Computed values

MgPdAuZn5 (C2/m) by HSE06 (remark: doubtful) => excess enthalpy over a mechanical mixture of Immm MgPd<sub>2</sub>Zn<sub>5</sub> and Immm MgAu<sub>2</sub>Zn<sub>5</sub> 5.578 meV per atom